Simulation summary

When the reaction HfCl4 → HfCl3* + Cl* at a full inhibitor layer of (3-aminopropyl)triethoxysilane (bound by APTES → SiC7H18NO2* + C2H5O*; 1.3 per nm²) on clean tungsten (110) surface (1.48 nm² cell) is calculated with r2SCAN+rVV10 (remark: not checked against measurements; the inhibitors move aside, over an unknown barrier; the reference layer relaxed to a lower form), the ΔE, separated reactants → adsorbed products is -1.63 eV.
When the reaction O-H* + Hf(NMe2)4 → O-Hf(NMe2)3* + HNMe2 (Hf(NMe2)4 = tetrakis(dimethylamido)hafnium) at a full inhibitor layer of (dimethylamino)trimethylsilane (bound by SiMe3(NMe2) + H* → SiC3H9* + C2H7N; 3.1 per nm²), less one molecule per cell, on surface-hydroxylated (-111)-oriented monoclinic HfO2 carrying 2.3 terminally bound and 2.3 bridged OH per nm² (1.31 nm² cell) is calculated with ωB97M-V//r2SCAN+rVV10 (remark: not checked against measurements; a surface atom is drawn up, over an unknown barrier; other bonds change too; the reference layer relaxed to a lower form), the E(separated products) − E(separated reactants) is -1.63 eV.
When the reaction Ge-H* + Hf(NMe2)4 → Ge-Hf(NMe2)3* + HNMe2 (Hf(NMe2)4 = tetrakis(dimethylamido)hafnium) on Ge(100)-(2×1), with one H on each dimer atom (1.28 nm² cell) is calculated with r2SCAN+rVV10 (remark: not checked against measurements), the ΔE, separated reactants → adsorbed products is -0.89 eV, the E(separated products) − E(separated reactants) is -0.49 eV and the product desorption energy is 0.40 eV.
We ran rev-vdW-DF2//r2SCAN+rVV10 on the reaction Mo(NtBu)2(NMe2)* + H2 → MoH(NtBu)2* + HNMe2 on Cu2O(100) with 5.6 bridging OH per nm² (a model of copper's native oxide), carrying the product of O-H* + Mo(NtBu)2(NMe2)2 → O-Mo(NtBu)2(NMe2)* + HNMe2 (1.43 nm² cell) (remark: not checked against measurements) and found that its ΔE, separated reactants → adsorbed products is 0.06 eV, its E(separated products) − E(separated reactants) is 0.88 eV and its product desorption energy is 0.82 eV.
We ran optB88-vdW//r2SCAN+rVV10 on the reaction N-H* + Hf(NMe2)4 → N-Hf(NMe2)3* + HNMe2 (Hf(NMe2)4 = tetrakis(dimethylamido)hafnium) at a full inhibitor layer of 1,2-ethanedithiol (bound by ethanedithiol + NH2* → C2H5S2* + NH3; 3.4 per nm²) on a-Si3N4 slab terminated by NH2 (4.3 nm⁻²) and NH (4.3 nm⁻²) (1.16 nm² cell) (remark: not checked against measurements; its edge-sharing tetrahedra may be unusually reactive; one patch of a glass that a learned potential made; the reference layer relaxed to a lower form; the slab has a lower form) and found that its ΔE, separated reactants → adsorbed products is 0.83 eV.
We ran r2SCAN+rVV10 on the reaction CoCp2 → C10H9Co* + H* (by C-H scission; CoCp2 = bis(cyclopentadienyl)cobalt) at a full inhibitor layer of acetylacetone (enol) (bound by Hacac → C5H7O2* + ½ H2; 2.5 per nm²) on clean ruthenium (0001) surface (1.57 nm² cell) (remark: not checked against measurements; the inhibitors move aside, over an unknown barrier) and found that its ΔE, separated reactants → adsorbed products is -0.51 eV.
When the reaction C6H6N* + H2O → aniline + OH* at a full inhibitor layer of aniline (bound by aniline → C6H6N* + H*; 4.5 per nm²) on bare C54-TiSi2(001) (1.57 nm² cell) is calculated with optB88-vdW//r2SCAN+rVV10 (remark: r2SCAN+rVV10 missed its lab check on layers' densities and losses; the slab has a lower form), the ΔE, separated reactants → adsorbed products is -0.72 eV, the E(separated products) − E(separated reactants) is 0.99 eV and the product desorption energy is 1.71 eV.
We ran r2SCAN+rVV10 on the reaction [C4H7O]* + Mo(CO)6 → [C4H7O]Mo(CO)5* + CO at a full inhibitor layer of butanal (bound by butanal → C4H7O* + ½ H2; 5.6 per nm²), less one molecule per cell, on clean TiN(100) surface (1.78 nm² cell) (remark: not checked against measurements) and found that its ΔE, separated reactants → adsorbed products is 1.23 eV and its E(separated products) − E(separated reactants) is 1.34 eV.
We ran rev-vdW-DF2//r2SCAN+rVV10 on the reaction Si-H* + MoOCl4 → Si-(MoOCl4·H)* on Si(110), with one H on each top Si atom (1.25 nm² cell) (remark: not checked against measurements) and found that its ΔE, separated reactants → adsorbed products is -0.23 eV.
We ran rev-vdW-DF2//r2SCAN+rVV10 on the reaction C2H3O2* + H2 → AcOH + H* at a full inhibitor layer of acetic acid (bound by AcOH + OH* → C2H3O2* + H2O; 4.1 per nm²) on amorphous MoO3, OH coverage 4.1 nm⁻² (native MoOx model) (1.46 nm² cell) (remark: r2SCAN+rVV10 missed its lab check on layers' densities and losses; one patch of a glass that a learned potential made; the reference surface relaxed to a lower form) and found that its E(separated products) − E(separated reactants) is 0.89 eV.
We ran HSE06-D3(BJ)//r2SCAN+rVV10 on the reaction O-H* + MoCl5 → O-MoCl4* + HCl at a full inhibitor layer of acetic acid (bound by AcOH + OH* → C2H3O2* + H2O; 3.4 per nm²) on amorphous WO3 with 4.1 OH per nm² (a model of tungsten's native oxide) (1.46 nm² cell) (remark: not checked against measurements; a product has no bond to the surface, and might desorb; a surface atom is drawn up, over an unknown barrier; its electronic state is in doubt; may be too low, as electrons probably enter the slab's coarsely sampled conduction band; one patch of a glass that a learned potential made) and found that its ΔE, separated reactants → adsorbed products is -0.57 eV and its E(separated products) − E(separated reactants) is -0.20 eV.
When the reaction Ru(tmm)(CO)3 → Ru(tmm)(CO)2* + CO (Ru(tmm)(CO)3 = tricarbonyl(trimethylenemethane)ruthenium) at a full inhibitor layer of 1,3-diisopropylimidazol-2-ylidene (bound by IiPr + H* → C9H17N2*; 0.7 per nm²) on methylated amorphous SiO2 with 2.8 Si-CH3/nm² and 1.4 OH/nm² (model of SiOCH) (1.45 nm² cell) is calculated with HSE06-D3(BJ)//r2SCAN+rVV10 (remark: not checked against measurements; one patch of a glass that a learned potential made; the slab may have a lower form), the ΔE, separated reactants → adsorbed products is 0.23 eV and the E(separated products) − E(separated reactants) is 0.40 eV.
We ran r2SCAN+rVV10 on the reaction C2H3O2* + H2O → AcOH + OH* at a full inhibitor layer of acetic acid (bound by AcOH + OH* → C2H3O2* + H2O; 3.8 per nm²) on model Ru native oxide: disordered RuO2 overlayer on Ru(0001), 3.8 OH per nm² (1.57 nm² cell) (remark: this method missed its lab check on layers' densities and losses; one patch of a glass that a learned potential made; other bonds change too) and found that its E(separated products) − E(separated reactants) is 0.96 eV.
When the reaction Ru(acac)3 → C15H20O6Ru* + H* (by C-H scission; Ru(acac)3 = tris(acetylacetonato)ruthenium) on bare Cu(111) (1.48 nm² cell) is calculated with optB88-vdW//r2SCAN+rVV10 (remark: not checked against measurements), the ΔE, separated reactants → adsorbed products is -0.66 eV.
We ran optB88-vdW//r2SCAN+rVV10 on the reaction Hf(OiPr)4 → Hf(OiPr)3* + OiPr* (Hf(OiPr)4 = tetraisopropoxohafnium) on bare Co(0001) (1.47 nm² cell) (remark: not checked against measurements) and found that its reaction energy to the adsorbed products relative to the separated reactants (annealed surface) is -2.44 eV.
We ran rev-vdW-DF2//r2SCAN+rVV10 on the reaction [C4H9S]* + HfCl4 → Cl* + [C4H9S]HfCl3 at a full inhibitor layer of butanethiol (bound by BuSH → C4H9S* + ½ H2; 5.0 per nm²) on Mo(110)-(2×1)-O (0.5 ML, threefold hollow sites) (1.82 nm² cell) (remark: not checked against measurements) and found that its E(separated products) − E(separated reactants) is 1.02 eV.
When the reaction HfCl4 → HfCl3* + Cl* at a full inhibitor layer of pyridine (bound by pyridine → C5H4N* + ½ H2; 5.2 per nm²) on bare cubic-phase TaN(100) with a distortion (1.54 nm² cell) is calculated with rev-vdW-DF2//r2SCAN+rVV10 (remark: not checked against measurements; the ideal slab's distortion is peculiar to this cell; the reference layer relaxed to a lower form), the ΔE, separated reactants → adsorbed products is 1.68 eV.
When the reaction C4H12NSi* + H2 → C4H13NSi + H* at a full inhibitor layer of bis(dimethylamino)dimethylsilane (bound by SiMe2(NMe2)2 + H* → SiC4H12N* + C2H7N; 2.8 per nm²) on OH-terminated wz-CoO(0001), 5.7 bridge-bonded OH per nm², a model for cobalt's native oxide (1.40 nm² cell) is calculated with HSE06-D3(BJ)//r2SCAN+rVV10 (remark: r2SCAN+rVV10 missed its lab check on layers' densities and losses), the ΔE, separated reactants → adsorbed products is 1.04 eV, the E(separated products) − E(separated reactants) is 1.93 eV and the product desorption energy is 0.89 eV.
We ran r2SCAN+rVV10 on the reaction Mo(PhEt)2 → Mo(PhEt)* + PhEt (Mo(PhEt)2 = bis(ethylbenzene)molybdenum) on (0001) face of 4H-SiC with a single hydrogen atom on every outermost silicon (0.98 nm² cell) (remark: not checked against measurements; a structure isn't fully relaxed; on the hexagonally stacked one of this polytype's two terraces) and found that its E(separated products) − E(separated reactants) is 0.46 eV.
We ran r2SCAN+rVV10 on the reaction [C4H9S]* + Zr(NMe2)4 → NMe2* + [C4H9S]Zr(NMe2)3 (Zr(NMe2)4 = tetrakis(dimethylamido)zirconium) at a full inhibitor layer of butanethiol (bound by BuSH + OH* → C4H9S* + H2O; 3.0 per nm²) on hydroxylated m-ZrO2(-111) surface (4.5 bridging OH/nm²) (1.33 nm² cell) (remark: not checked against measurements) and found that its E(separated products) − E(separated reactants) is 0.74 eV.
When the reaction Ru(dmbd)(CO)3 → Ru(dmbd)(CO)2* + CO (Ru(dmbd)(CO)3 = tricarbonyl(2,3-dimethylbutadiene)ruthenium) on amorphous InGaZnO4 with 6.9×10¹⁴ OH/cm² (1.16 nm² cell) is calculated with rev-vdW-DF2//r2SCAN+rVV10 (remark: not checked against measurements; one patch of a glass that a learned potential made; the slab has a lower form), the ΔE, separated reactants → adsorbed products is 0.26 eV, the E(separated products) − E(separated reactants) is 0.53 eV and the product desorption energy is 0.27 eV.